orthorhombic HfLaSbO6 in Pna21, No. 33 by r2SCAN+rVV10 → magnetic moment 0.00 μB/atom